MS0 predicts that RbAuSeS$_{2}$ (C2/c) (remark: doubtful) has a m$_{h}$* (harmonic average over directions) of 1.382 m_0.